Calculated properties

We ran r²SCAN+U, quasi-harmonic to first order on CuCrO2 in R-3m and found that its α_V/3 (300 K, r2SCAN+U) is 5.0 ppm/K, its linear expansion coefficient α averaged over 300–1000 K using r2SCAN with a Hubbard U correction is 6.6 ppm/K, its mode-averaged Gruneisen parameter ⟨γ⟩ at T = 300 K calculated with r²SCAN+U is 0.82, its αK_T at 300 K from r²SCAN+U is 2.32 MPa/K, its thermal expansion coefficient along the a axis at 300 K (r2SCAN+U) is 6.9 ppm/K and its lattice thermal expansion coefficient (1/b)(db/dT) at 300 K from r2SCAN with a Hubbard U correction is 6.9 ppm/K.
We ran r²SCAN+U, quasi-harmonic to first order on 3R-copper(I) ferrite and found that its α_V/3 (300 K, r2SCAN+U) is 5.9 ppm/K, its linear expansion coefficient α averaged over 300–1000 K using r2SCAN with a Hubbard U correction is 7.3 ppm/K, its mode-averaged Gruneisen parameter ⟨γ⟩ at T = 300 K calculated with r²SCAN+U is 0.90 and its αK_T at 300 K from r²SCAN+U is 2.56 MPa/K.